With r²SCAN, we obtain for Ca6La2NiMn3Ge4O24 (R-3) a modulus of rigidity (G) of 103 GPa and a modulus of elasticity in tension of 262 GPa.
Calculations on the lithium strontium phosphide LiSrP (P63/mmc, No. 194) with r²SCAN yield a ρ of 3.13 g cm⁻³ and an E_coh of 3.41 eV/atom.
With HSE, we obtain for the indium rhenium oxide In6ReO12 (R-3, No. 148) a computed energy gap of 1.52 eV.
Calculations on the Ti2Cr2AlC3 MAX phase(0001) surface with r²SCAN yield a specific surface energy of 2.05 J/m².
Calculations on the molybdenum manganese carbide MoMn4C2 (P21, No. 4) with r²SCAN yield an enthalpy of formation of -0.04 eV/atom.
Calculations on gamma-manganese monoselenide with r²SCAN yield an energy of the lowest non-altermagnetic order relative to the lowest altermagnetic order of -35.7 meV per magnetic atom.
Calculations on the Ti-Nb-Fe-Al compound TiNb3Fe4Al16 (P4/mmm, No. 123) with GGA-PBEsol yield a bulk modulus B of 138 GPa.
Calculations on the Ni-Cu compound Ni3Cu13 (Amm2, No. 38) with the RPA on formation and cohesion (on r2SCAN's orbitals) yield a cohesive energy E_coh from ACFDT-RPA of 3.43 eV/atom and an energy of formation from the elements within the RPA of 0.02 eV/atom.
With r2SCAN+U+rVV10, we obtain for the (110) surface of Cs2MnCl6 (Fm-3m) a specific surface energy of 0.22 J/m².
Experimentally, Cr2 O6 Te1 (P42/mnm) has an ordered moment of 2.5 μB (tetragonal, for Cr, neutron diffraction). With r2SCAN+U, we obtain for Cr2 O6 Te1 (P42/mnm, No. 136) a largest local moment of 2.40 μB, a saturation magnetization of 0.00 T and a FM stabilisation energy against the most favourable competing order of -25 meV per magnetic atom.
Calculations on VMnC (Pna21) with r²SCAN yield a largest local moment of 2.34 μB, a saturation magnetization of 0.61 T, a Fermi-level spin polarization magnitude of 10 % and a FM stabilisation energy against the most favourable competing order of 19 meV per magnetic atom.
Calculations on the manganese palladium antimonide MnPdSb6 (Pn-3, No. 201) with r2SCAN+rVV10 yield a net magnetization of 0.00 μB per atom.
Calculations on the barium rhenium oxide Ba3Re2O9 (R-3m, No. 166) with HSE yield a ρ of 7.82 g cm⁻³.
With r²SCAN, we obtain for the scandium titanium nitride ScTi3N5 (Pbam, No. 55) a V/N of 10.2 Å³ per atom.
With r2SCAN+rVV10, we obtain for ordered CdTe0.25Se0.75 (Pmm2, No. 25) a V/N of 29.8 Å³ per atom.
Calculations on In1 Mg1 N3 Si1 (P21, No. 4) with r²SCAN yield a V/N of 12.1 Å³ per atom.